As15Te2S16Br15 (P1, #1), (10-2) surface plane
functional: r2SCAN+rVV10
surface energy: 0.3 J/m²